non-crystalline In–Ga–Zn oxide with [In]:[Ga]:[Zn] = 1:2:1, O atom (bonded to 2 In and 1 Ga at 1.90 to 2.17 Å), quenched, defect-free, sample ID 7 / LAK on r2SCAN geometries (remark: such values missed their lab check; a learned potential made the glass) / quadrupole coupling C_Q of ¹⁷O 4.60 MHz
amorphous InGaO_x (In/Ga = 1/2), O atom (bonded to 1 In and 2 Ga; 3.29 Å from the defect) at interstitial H (charge -1; as H on metal; nearest metals Ga at 1.7 Å, In at 2.1 Å, Ga at 2.5 Å, Ga at 3.1 Å and Ga at 3.4 Å) / HSE06 on r2SCAN geometries (remark: such values missed their lab check; a learned potential made the glass; usually not the lowest form at this charge) / quadrupole coupling C_Q of ¹⁷O 3.10 MHz
amorphous InZnO_x (In/Zn = 1/2), O atom (bonded to 4 Zn at 1.96 to 2.09 Å), quenched, defect-free, sample ID 5 / LAK on r2SCAN geometries (remark: such values missed their lab check; a learned potential made the glass) / quadrupole coupling C_Q of ¹⁷O 2.03 MHz
amorphous In-Ga oxide (In:Ga = 1:5), O atom (bonded to 1 In and 2 Ga at 1.80 to 2.23 Å), defect-free, quenched sample 4 / r2SCAN with semicore states (remark: such values missed their lab check; a learned potential made the glass) / quadrupole coupling C_Q of ¹⁷O 5.09 MHz
non-crystalline In–Ga–Zn oxide with [In]:[Ga]:[Zn] = 2:3:1, O atom (bonded to 1 In and 2 Ga; 3.39 Å from the defect) at an O vacancy with one H 2.9 Å away (charge -1; as H on metal; the missing O was bonded to 1 In and 2 Ga; the metals nearest to the vacant site are Ga at 1.4 Å, Ga at 1.6 Å, In at 2.2 Å, Ga at 2.8 Å and Ga at 3.5 Å) / LAK on r2SCAN geometries (remark: such values missed their lab check; a learned potential made the glass; metals trap two of the electrons, and in HSE06 such forms are almost never as stable as charge +1) / quadrupole coupling C_Q of ¹⁷O 4.73 MHz
amorphous GaZnO_x (Ga/Zn = 2/1), O atom (bonded to 2 Ga and 2 Zn at 1.94 to 2.04 Å), quenched, defect-free, sample ID 8 / r2SCAN with semicore states (remark: such values missed their lab check; a learned potential made the glass) / quadrupole coupling C_Q of ¹⁷O -2.21 MHz
amorphous GaZnO_x (Ga/Zn = 1/1), O atom (bonded to 2 Ga and 1 Zn; 2.93 Å from the defect) at an O vacancy holding one H (charge +1; as H on metal; the missing O was bonded to 1 Ga and 3 Zn; nearest metals Zn at 2.0 Å, Zn at 2.0 Å, Ga at 2.1 Å, Zn at 2.1 Å and Ga at 3.2 Å) / HSE06 on r2SCAN geometries (remark: such values missed their lab check; a learned potential made the glass) / quadrupole coupling C_Q of ¹⁷O 4.71 MHz
amorphous In-Ga-Zn oxide (In:Ga:Zn = 10:1:1), O atom (bonded to 2 In and 1 Ga at 1.85 to 2.20 Å), defect-free, quenched sample 7 / LAK on r2SCAN geometries (remark: such values missed their lab check; a learned potential made the glass) / quadrupole coupling C_Q of ¹⁷O 4.76 MHz
non-crystalline In–Ga–Zn oxide with [In]:[Ga]:[Zn] = 1:4:1, O atom (bonded to 2 In and 1 Ga; 3.74 Å from the defect) at interstitial H (charge -1; as a hydroxyl; nearest metals Ga at 2.5 Å, Ga at 2.5 Å, Ga at 2.7 Å, Ga at 2.9 Å and Zn at 2.9 Å) / r²SCAN (remark: such values missed their lab check; a learned potential made the glass; metals trap two of the electrons, and in HSE06 such forms are almost never as stable as charge +1; includes a lasting rearrangement of the glass) / quadrupole coupling C_Q of ¹⁷O 6.17 MHz / field-gradient asymmetry η 0.30
amorphous GaZnO_x (Ga/Zn = 1/5), O atom (bonded to 4 Zn at 1.84 to 2.09 Å), quenched, defect-free, sample ID 5 / LAK on r2SCAN geometries (remark: such values missed their lab check; a learned potential made the glass) / quadrupole coupling C_Q of ¹⁷O 0.91 MHz
amorphous InGaO_x (In/Ga = 2/1), O atom (bonded to 2 In and 2 Ga; 3.32 Å from the defect) at interstitial H (charge -1; as H on metal; nearest metals In at 1.9 Å, In at 2.3 Å, Ga at 3.0 Å, Ga at 3.1 Å and In at 3.2 Å) / r²SCAN (remark: such values missed their lab check; a learned potential made the glass; usually not the lowest form at this charge) / quadrupole coupling C_Q of ¹⁷O -2.31 MHz / field-gradient asymmetry η 0.59
amorphous GaZnO_x (Ga/Zn = 5/1), O atom (bonded to 3 Ga; 3.26 Å from the defect) at interstitial H (charge -1; as a hydroxyl; nearest metals Ga at 2.4 Å, Ga at 2.6 Å, Zn at 2.6 Å, Ga at 2.7 Å and Zn at 2.9 Å) / LAK on r2SCAN geometries (remark: such values missed their lab check; a learned potential made the glass; metals trap two of the electrons; includes a lasting rearrangement of the glass) / quadrupole coupling C_Q of ¹⁷O 4.92 MHz